Formula  Case  Functional  Remark  Result
amorphous Ga-Zn-O with Ga:Zn = 2:1  Ga atom (bonded to 5 O; 3.05 Å from the defect) at interstitial H (charge -1; as a hydroxyl; nearest metals Ga at 2.4 Å, Ga at 2.6 Å, Ga at 2.8 Å, Ga at 2.9 Å and Ga at 3.1 Å)  HSE06 on r²SCAN geometries  such values missed their lab check; a learned potential made the glass; metals trap two of the electrons  quadrupole coupling C_Q of ⁷¹Ga 18.9 MHz
amorphous In-Ga-O with In:Ga = 1:5  Ga atom (neighbours O at 1.86, 1.89, 1.91, 2.03 and 2.08 Å; nearest metal Ga at 3.03 Å; 2.99 Å from the defect) at an O vacancy (charge +2; the missing O was bonded to 3 Ga; nearest metals Ga at 1.9 Å, Ga at 2.2 Å, Ga at 2.8 Å, Ga at 3.0 Å and Ga at 3.3 Å)  HSE06 on r²SCAN geometries  such values missed their lab check; a learned potential made the glass; includes a lasting rearrangement of the glass  quadrupole coupling C_Q of ⁷¹Ga -21.8 MHz; field-gradient asymmetry η 0.48
amorphous 1:4:1 indium-gallium-zinc oxide  Ga atom (bonded to 4 O; 3.60 Å from the defect) at an O vacancy holding two H (charge 0; as two H on metals; the missing O was bonded to 1 In, 1 Ga and 1 Zn; nearest metals Ga at 1.7 Å, Zn at 2.1 Å, In at 2.3 Å, Ga at 3.3 Å and Ga at 3.7 Å)  r²SCAN  such values missed their lab check; a learned potential made the glass  quadrupole coupling C_Q of ⁷¹Ga -15.1 MHz; field-gradient asymmetry η 0.59
amorphous Ga-Zn-O with Ga:Zn = 5:1  Ga atom (bonded to 5 O; 3.92 Å from the defect) at interstitial H (charge -1; as H on metal; nearest metals Ga at 1.5 Å, Ga at 2.5 Å, Ga at 2.8 Å, Ga at 2.9 Å and Ga at 2.9 Å)  HSE06 on r²SCAN geometries  such values missed their lab check; a learned potential made the glass; usually not the lowest form at this charge; includes a lasting rearrangement of the glass  quadrupole coupling C_Q of ⁷¹Ga -13.0 MHz
amorphous In-Ga-O with In:Ga = 1:2  Ga atom (bonded to 4 O; 3.76 Å from the defect) at an O vacancy (charge +2; the missing O was bonded to 3 Ga; nearest metals Ga at 2.2 Å, Ga at 2.6 Å, Ga at 2.6 Å, Ga at 3.1 Å and Ga at 3.2 Å)  r²SCAN  such values missed their lab check; a learned potential made the glass; includes a lasting rearrangement of the glass  quadrupole coupling C_Q of ⁷¹Ga -9.9 MHz; field-gradient asymmetry η 0.55
amorphous Ga-Zn-O with Ga:Zn = 1:1  Ga atom (bonded to 4 O; 2.06 Å from the defect) at an O vacancy (charge +2; the missing O was bonded to 2 Ga and 1 Zn; nearest metals Zn at 1.5 Å, Ga at 2.1 Å, Ga at 2.9 Å, Zn at 3.1 Å and Ga at 3.3 Å)  r²SCAN  such values missed their lab check; a learned potential made the glass; includes a lasting rearrangement of the glass  quadrupole coupling C_Q of ⁷¹Ga 14.9 MHz; field-gradient asymmetry η 0.82
amorphous 3:2:1 indium-gallium-zinc oxide  Ga atom (with a share of the trapped electrons; neighbours O at 1.88, 1.89 and 1.98 Å; nearest metal Ga at 2.54 Å; 4.27 Å from the defect) at an O vacancy holding one H (charge -1; as H on metal; the missing O was bonded to 2 In and 2 Ga; nearest metals Ga at 1.7 Å, Ga at 1.9 Å, In at 2.9 Å, In at 3.4 Å and In at 3.4 Å)  r²SCAN  such values missed their lab check; a learned potential made the glass; it may ionize in a larger cell; metals trap two of the electrons, and in HSE06 such forms are almost never as stable as charge +1; includes a lasting rearrangement of the glass; the sign means little, as η is near 1  quadrupole coupling C_Q of ⁷¹Ga 23.0 MHz; field-gradient asymmetry η 0.98
low-density amorphous structure of InGaZnO4 at 5.53 grams per cubic centimetre  Ga atom (bonded to 5 O; 3.94 Å from the defect) at an O vacancy with one H 2.2 Å away (charge -1; as H on metal; the missing O was bonded to 2 In and 1 Ga; the metals nearest to the vacant site are In at 1.4 Å, In at 1.9 Å, Ga at 2.9 Å, Zn at 3.0 Å and Ga at 3.1 Å)  LAK on r²SCAN geometries  such values missed their lab check; a learned potential made the glass; it may ionize in a larger cell; metals trap two of the electrons, and in HSE06 such forms are almost never as stable as charge +1; the sign means little, as η is near 1  quadrupole coupling C_Q of ⁷¹Ga -21.1 MHz